Calculated properties

[HSE] ZnIn3AsSe4 in P1: cell length a = 5.886 angstrom, cell length b = 7.177 angstrom, c-axis lattice parameter = 7.211 angstrom, ρ_calc = 5.235 g cm⁻³, nearest-neighbor distance averaged over all atoms = 2.541 angstrom
[HSE] orthorhombic HfZnCuLiS4 in P222, no. 16, +1% uniaxial deformation along [010]: cell length a = 5.392 angstrom, cell length b = 5.568 angstrom, c-axis lattice parameter = 5.529 angstrom, ρ_calc = 4.428 g cm⁻³, nearest-neighbor distance averaged over all atoms = 2.368 angstrom, shortest Li–X distance (X in the first shell) = 2.405 angstrom